r²SCAN ΔSCF run on cubic yttria, Zr_Y-Vac_O, charge +1, on the Y site with 6 O at 2.25 to 2.33 Å, atom: Y with 5 O at 2.23 to 2.29 Å, 2.3 Å from the defect (remark: such values missed their lab check, which had only other elements) finished: Y 3d core-level shift relative to the same site in the perfect crystal = 0.03 eV, ΔE_B(Y 3d) relative to the perfect-crystal Y site average = 0.11 eV, initial-state component of the yttrium 3d XPS chemical shift, referenced to the same crystallographic site in the defect-free host = 0.37 eV, final-state term of the Y 3d CLS (referenced to the equivalent site in the defect-free bulk) = -0.34 eV